| Compound | Space group | Functional | E_form [eV per atom] |
|---|---|---|---|
| Ga2Al2BAs5 | R3m | DFT (r2SCAN) | -0.3 |